Q: What does HISS give for an unsaturated bond on a Ge atom bonded to three other Ge atoms, close to the interface of GeO2 on Ge(111) (0.9 Å into the Ge from interface 2, total charge 0, reaction: Ge• + H2 → Ge-H + H) (remark: one path at one site in one model; the released atom ends up bonded, not free; not checked against measurements)?
A: The initial-state energy on the reaction path, measured from the bare neutral dangling bond and isolated H2 is 0.11 eV, the ETS − E(DB⁰) − E(H2, gas) is 1.50 eV and the final-state energy relative to the isolated neutral dangling bond and gas-phase H2 is 0.73 eV.